Simulation summary

## MgB2GeO6 in R-3
TM results
electron effective mass: 1.05 m_e

## TaK2Br6 in Fm-3m, +1.5% (001) biaxial strain
LDA results
computed band gap: 0.00 eV

## C6H10Cl4N4Ni in P-1
rVV10 results
volume: 12.0 Å³/atom

## Ga5Mn2 in P4/mbm, -3% (001) biaxial strain
r²SCAN results
remark: doubtful
energy relative to the unstrained cell: 21.05 meV/atom